crystal & case & theory & remark & tail gauche bond count [per cell] & mean molecule–substrate bond count [per molecule] & average length of the bonds between the molecule's sulfur and surface copper [Å] \\
\hline
clean Cu(100) single-crystal surface & ordered monolayer of the thiol C8H18S (R-SH → RS* + ½ H2, R = octyl), areal density 5.26 nm⁻², 2-molecule supercell & rev-vdW-DF2 & without the metal adatoms that real thiolates bind & 0 & 4 & 2.40 \\